Simulation summary

Calculations on BeHg<sub>4</sub>Se<sub>3</sub>S<sub>2</sub> [Imm2] (at 4 GPa) with GGA-PBEsol yield a computed VBM–CBM gap of 0.00 eV.

With r²SCAN, we obtain for HfS<sub>3</sub> (hafnium trisulphide) [Cmcm] a computed VBM–CBM gap of 1.24 eV. Experiment gives HfS3 (ZrSe3 type, P21/m) an optical gap of 2.8 eV (optical absorption).

Calculations on GaSeBr<sub>7</sub> [Pc] (under uniaxial strain of -1% in the [100] direction) with GW (G₀W₀@PBEsol) yield a computed VBM–CBM gap of 3.69 eV.

With r²SCAN, we obtain for the Ba-Pb-Bi compound Ba<sub>2</sub>PbBi<sub>2</sub> [Ibam] a computed VBM–CBM gap of 0.17 eV.